Calculated properties

A neutral Ge-on-Al antisite in La3RhAl3Ge2 (space group P31m) (27-atom cell, from the pure elements) was studied in PBEsol, where its defect formation energy equals 0.1 eV.